Simulation summary

CsK3AuCl3 (No. 221), -3% (111) biaxial strain by PBEsol => V/N 34 Å³ per atom